DFT results

Compound & Space group & System & Functional & Remark & Result \\
\hline
TiNiSi$_{2}$ & No. 123 & -0.75% equibiaxial strain in (010) & SevenNet-l3i5 (machine-learned potential) & - & E(ε) − E(0) 0.923 meV/atom; average in-plane normal stress (+ tensile, − compressive) -1.558 GPa \\
InGaN$_{2}$ & No. 8 & -1% strain applied along the [010] axis & SevenNet-l3i5 (machine-learned potential) & - & E(ε) − E(0) 0.779 meV/atom; uniaxial tensile stress (negative in compression) -1.808 GPa \\
thortveitite (Sc2Si2O7) & C2/m & -1% biaxial strain in the (001) plane & GGA-PBEsol & - & E(ε) − E(0) 1.879 meV/atom; average in-plane normal stress (+ tensile, − compressive) -2.393 GPa \\
MgCdZnO$_{3}$ & No. 8 & +0.5% equibiaxial strain in (001) & GGA-PBEsol & - & E(ε) − E(0) 0.235 meV/atom; average in-plane normal stress (+ tensile, − compressive) 0.675 GPa \\
GeSiN$_{2}$O & No. 4 & -1% strain applied along the [010] axis & GGA-PBE & - & E(ε) − E(0) 1.222 meV/atom; uniaxial tensile stress (negative in compression) -2.500 GPa \\
hcp Mg & P63/mmc & -0.8% biaxial strain in the (11-20) plane & EAM (force field) & - & E(ε) − E(0) 0.633 meV/atom; average in-plane normal stress (+ tensile, − compressive) -0.550 GPa \\
MnCoNi$_{6}$ & No. 123 & +2% strain applied along the [001] axis & MEAM (force field) & - & E(ε) − E(0) 1.994 meV/atom; uniaxial tensile stress (negative in compression) 2.909 GPa \\
GaAl2PAs2 & P3m1 & +2% biaxial strain in the (0001) plane, other dimensions held & WC & - & E(ε) − E(0) 9.966 meV/atom; average in-plane normal stress (+ tensile, − compressive) 3.488 GPa \\
LiCaP & No. 189 & +2% equibiaxial strain in (0001) & PET-OMAD-S+D3(BJ) (machine-learned potential) & - & E(ε) − E(0) 4.577 meV/atom; average in-plane normal stress (+ tensile, − compressive) 2.025 GPa \\
Zn$_{2}$STe & No. 160 & +1.5% strain applied along the [0001] axis & Stillinger-Weber (force field) & - & E(ε) − E(0) 1.626 meV/atom; uniaxial tensile stress (negative in compression) 1.425 GPa \\
Mn$_{2}$Fe$_{5}$ & No. 166 & ε = +4.5% along [0001], all other strain components zero & MACE-MPA-0 (machine-learned potential) & - & E(ε) − E(0) 13.31 meV/atom; uniaxial tensile stress (negative in compression) 8.405 GPa \\
LiI & P63mc & -2.25% biaxial strain in the (0001) plane, other dimensions held & PET-MAD-S 1.6 (machine-learned potential) & - & E(ε) − E(0) 3.206 meV/atom; average in-plane normal stress (+ tensile, − compressive) -0.739 GPa \\
Sn$_{4}$S$_{5}$Se$_{3}$ & No. 8 & -1.5% equibiaxial strain in (001) & PET-OMat-S (machine-learned potential) & - & E(ε) − E(0) 3.191 meV/atom; average in-plane normal stress (+ tensile, − compressive) -1.390 GPa \\
rhombohedral barium metatitanate & - & -1.6% equibiaxial strain in (0001) & rigid-ion Morse (force field) & doubtful & E(ε) − E(0) 8.130 meV/atom; average in-plane normal stress (+ tensile, − compressive) -6.525 GPa \\
Ga$_{2}$PSb & No. 115 & +3% equibiaxial strain in (001) & r²SCAN & - & E(ε) − E(0) 14.39 meV/atom; average in-plane normal stress (+ tensile, − compressive) 3.093 GPa \\
Fe$_{2}$CoNi & No. 123 & -0.75% strain applied along the [100] axis & PET-OMat-S (machine-learned potential) & - & E(ε) − E(0) 0.216 meV/atom; uniaxial tensile stress (negative in compression) -0.767 GPa \\